Calculated properties

Task: estimate the HSE06 (partly with r2SCAN force constants) + T-matrix and Boltzmann transport result for substitutional Na on the C site in 3C-carborundum (space group F-43m) (charge state +2, 1 unpaired electron, off-center Na, free-carrier scattering neglected, defect concentration 1×10²⁰ cm⁻³) (remark: the same calculation in r2SCAN missed its lab check on dopants that give free carriers; the defect's scattering is probably a little low; leaves out scattering by the defect's spin or reorientation; from a small supercell, whose images affect the defect strongly; rough, as an atom is too loosely held to be harmonic).
Answer: reduction of the lattice thermal conductivity at 300 K 66 % and added thermal resistivity at 300 K 3.6 m K/kW